Computed values

According to r2SCAN + Landauer transport, the bcc-Mo(110)/B20-PtAl(001) heterointerface (listed from the bottom up, matched at 20:6 surface cells, strained by up to 1%, each crystal's close-packed rows turned from the last one's by 6°) (remark: this method missed its lab check on sharp joins of pure metals; an idealized interface) has a specific resistance of 6.64 fΩ m², a mean electron reflection probability (incident from the lower Mo) of 90.8 %, a mean electron reflection probability (incident from the upper PtAl) of 48.4 % and a Landauer conductance per area of 0.1048 ×10¹⁵ S/m². According to PBEsol + Landauer transport, the bcc Mo(110) / 6 atomic planes of Ta-terminated anti-CdI2-type Ta2N(0001) / bcc Mo(110) junction (listed from the bottom up, matched at 9:8:9 surface cells, strained by up to 2.5%, close-packed rows parallel) (remark: the same calculation in r2SCAN missed its lab check on sharp joins of pure metals; an idealized interface) has a specific resistance of 2.03 fΩ m², a mean electron reflection probability of 70.6 % and a Landauer conductance per area of 0.3474 ×10¹⁵ S/m². At the LAK + Landauer transport level, an hcp Re bicrystal boundary of symmetric tilt type, GB plane (20-23), tilt axis [1-210] (remark: the same calculation in r2SCAN missed its lab check) shows a specific resistance of 1.04 fΩ m², a mean electron reflection probability of 55.4 % and a Landauer conductance per area of 0.5320 ×10¹⁵ S/m². According to LAK + Landauer transport, the bcc Mo(110) / 3 atomic planes of N-terminated rock-salt TiN(111) / hcp Ru(0001) junction (listed from the bottom up, matched at 14:12:15 surface cells, strained by up to 3.8%, each crystal's close-packed rows turned from the last one's by 0° then 19°) (remark: the same calculation in r2SCAN missed its lab check on sharp joins of pure metals; an idealized interface) has a specific resistance of 3.51 fΩ m², a mean electron reflection probability (incident from the lower Mo) of 79.6 %, a mean electron reflection probability (incident from the upper Ru) of 86.0 % and a Landauer conductance per area of 0.2359 ×10¹⁵ S/m². According to r2SCAN + Landauer transport, the asymmetric 71° grain boundary (1 0 1)/(-4 3 -5) in D022 Al3Ti (remark: this method missed its lab check on pure metals' clean boundaries) has a specific resistance of 2.72 fΩ m², a mean electron reflection probability (incident from the (1 0 1) grain) of 60.1 %, a mean electron reflection probability (incident from the (-4 3 -5) grain) of 57.8 % and a Landauer conductance per area of 0.2168 ×10¹⁵ S/m². At the r2SCAN + Landauer transport level, the Σ3 (11-1)/(-1-15) [1-10] asymmetric tilt grain boundary in rhodium, fcc phase (remark: this method missed its lab check) shows a specific resistance of 0.344 fΩ m², a mean electron reflection probability (incident from the (11-1) grain) of 42.1 %, a mean electron reflection probability (incident from the (-1-15) grain) of 46.0 % and a Landauer conductance per area of 1.282 ×10¹⁵ S/m². According to PBEsol + spin-orbit coupling + Landauer transport, the Σ27 (552)[1-10] symmetric tilt grain boundary in bcc W (remark: the same calculation in r2SCAN missed its lab check) has a specific resistance of 1.79 fΩ m², a mean electron reflection probability of 58.1 % and a Landauer conductance per area of 0.3242 ×10¹⁵ S/m². At the r2SCAN + Landauer transport level, the Σ3 (552)/(112) [1-10] asymmetric tilt grain boundary in aluminum, fcc phase (remark: this method missed its lab check) shows a specific resistance of 0.217 fΩ m², a mean electron reflection probability (incident from the (552) grain) of 22.3 %, a mean electron reflection probability (incident from the (112) grain) of 24.3 % and a Landauer conductance per area of 1.072 ×10¹⁵ S/m². At the LAK + Landauer transport level, the fcc Cu(001)/N (7 atoms/nm²)/fcc Cu(001) interface (listed from the bottom up, close-packed rows parallel) (remark: the same calculation in r2SCAN missed its lab check on sharp joins of pure metals; an idealized interface) shows a specific resistance of 1.21 fΩ m², a mean electron reflection probability of 57.2 % and a Landauer conductance per area of 0.4740 ×10¹⁵ S/m². According to PBEsol + spin-orbit coupling + Landauer transport, the bcc W(110) / C11b MoSi2(110) junction (listed from the bottom up, matched at 10:4 surface cells, strained by up to 0.6%, each crystal's close-packed rows turned from the last one's by 4°) (remark: the same calculation in r2SCAN missed its lab check on sharp joins of pure metals; an idealized interface; sensitive to the cell, as the crystal has few channels) has a specific resistance of 12.1 fΩ m², a mean electron reflection probability (incident from the lower W) of 92.2 %, a mean electron reflection probability (incident from the upper MoSi2) of 50.6 % and a Landauer conductance per area of 0.05906 ×10¹⁵ S/m². According to LAK + Landauer transport, the hcp Ru(0001) / C11b WSi2(110) junction (listed from the bottom up, matched at 3:1 surface cells, strained by up to 2%, close-packed rows parallel) (remark: the same calculation in r2SCAN missed its lab check on sharp joins of pure metals; an idealized interface; sensitive to the cell, as the crystal has few channels) has a specific resistance of 13.3 fΩ m², a mean electron reflection probability (incident from the lower Ru) of 96.7 %, a mean electron reflection probability (incident from the upper WSi2) of 55.8 % and a Landauer conductance per area of 0.05728 ×10¹⁵ S/m². According to LAK + Landauer transport, the asymmetric 61.9° grain boundary (1 -5 5)/(-7 -1 1) (Σ17) in fcc Au (remark: the same calculation in r2SCAN missed its lab check) has a specific resistance of 0.184 fΩ m², a mean electron reflection probability (incident from the (1 -5 5) grain) of 15.0 %, a mean electron reflection probability (incident from the (-7 -1 1) grain) of 13.0 % and a Landauer conductance per area of 0.7611 ×10¹⁵ S/m².